Calculated properties

Bi$_{2}$Pd$_{15}$Sr$_{2}$ (R-3m); r²SCAN; D(E$_{F}$) with spin-orbit interaction: 0.96 per eV per atom
NaTlAu2Te2 (P-3m1); r²SCAN+rVV10; mean Bader effective charge Q$_{B}$ of Na: 0.86 e; mean Bader effective charge Q$_{B}$ of Tl: 0.51 e; mean Bader effective charge Q$_{B}$ of Au: -0.41 e; mean Bader effective charge Q$_{B}$ of Te: -0.27 e
Mg$_{3}$AmP$_{3}$ (P6$_{3}$/mmc); r²SCAN; atomic volume: 23 Å³/atom
RuTlNaF$_{6}$ (P312); r²SCAN; in-plane (ab) hole effective mass: 15 m₀; m*$_{h}$,∥c: 10 m₀